HSE06+D3(BJ) predicts that 3R-MoS2 in R3m (at 1 GPa) has a calculated minimum direct band gap of 2.406 eV.
r2SCAN predicts that RbMgRhH₆ in F4̄3m (remark: doubtful: two programs disagree under PBEsol) has a lowest q = 0 optical phonon frequency ν_opt (minus sign if imaginary) of -223.5 cm-1.
PBEsol predicts that Au₃AsTe₄ in I4̄2m has a formation enthalpy of 0.07 eV per atom.
HSE06 predicts that Y2InCu3O6 in C2/m (at 8 GPa) has a calculated minimum direct band gap of 3.436 eV.
r2SCAN+D3(BJ) predicts that Sc₂ZnO₄ in R3m (at 8 GPa) has a calculated minimum direct band gap of 3.745 eV.
r2SCAN gives ordered Zr₀.₇₅Ti₀.₂₅Si in Pm a lattice parameter a of 5.246 angstrom, a length of lattice vector b of 3.755 angstrom, a unit cell dimension c of 6.898 angstrom, a mass density of 5.302 g/cm3, a mean nearest-neighbour distance of 2.571 angstrom and a lattice parameter β (conventional cell) of 90.58 deg.
r2SCAN gives La₃BiO₆ in R3̄ a volume of 18.1 A^3/atom.
PET-OMAD-S (machine-learned potential) gives MgCuAl in Cmcm a volume of 16.1 A^3/atom.